Simulation summary

According to DFT (PBE), the (1 0 0) facet of FeCl<sub>2</sub> (ferrous chloride) (space group P4<sub>2</sub>/mnm, no. 136) (14.8 Å thick layer) (remark: not the ground state) has a net spin moment of 1.33 μB per atom.
As measured, FeCo (Pm-3m) has a saturation moment per atom of 2.4 μB (nearly complete atomic order). At the LAK level, CsCl-type FeCo shows a net spin moment of 2.43 μB per atom.